{"formula": "tetragonal BaPtGe3 (101)", "sg": "I4mm", "xc": "r²SCAN", "surface energy [J/m²]": 0.86}
{"formula": "YGa7Se20", "sg": "Cm", "case": "(20-1) surface", "xc": "r²SCAN+rVV10", "surface energy [J/m²]": 0.17}
{"formula": "tetragonal Nb5Ni4P4 (211)", "sg": "I4/m", "case": "spin-paired calculation", "xc": "r²SCAN", "surface energy [J/m²]": 2.38}
{"formula": "orthorhombic Ba2MgAs2 (010)", "sg": "Ibam", "xc": "r²SCAN", "surface energy [J/m²]": 0.42}
{"formula": "ZrFeAl", "sg": "Amm2", "case": "(100) surface", "xc": "r²SCAN", "surface energy [J/m²]": 1.84}
{"formula": "RbTl3(IO3)6", "sg": "P-1", "case": "(011) surface", "xc": "r²SCAN", "surface energy [J/m²]": 0.31}
{"formula": "trigonal Co2Al2Si (01-11)", "sg": "P-3m1", "case": "spin-paired calculation", "xc": "r²SCAN", "surface energy [J/m²]": 1.99}
{"formula": "orthorhombic La3Sn4 (114)", "sg": "Cmcm", "xc": "r²SCAN", "surface energy [J/m²]": 0.78}